formula & symmetry & theory & formation enthalpy [eV/atom] \\
\hline
ThCsSe2 & P6_3/mmc, no. 194 & r²SCAN+rVV10 & -1.8 \\